Formula, Symmetry, Functional, Reflectance at 450 nm [%], Reflectance at 550 nm [%], Reflectance at 633 nm [%], Reflectance at 650 nm [%]
tetragonal Ca₄SnSb, P4/mmm, DFT (r2SCAN), 35, 34, 30, 29
Mg2Ag5Au5, C2/m, DFT (r2SCAN), 59, 79, 88, 88